Simulation summary

[rev-vdW-DF2] the reaction Al(N(CH3)2)* → Al* + N(CH3)2* on Al/Ru-terminated RuAl(110): dTS(Al-N), breaking bond = 2.34 Å, ν‡ (magnitude of the imaginary frequency, fixed slab) = 196 cm-1, q_Bader(ads) at the TS = 0.41 e, zero-point energy contribution to the forward activation barrier = -0.04 eV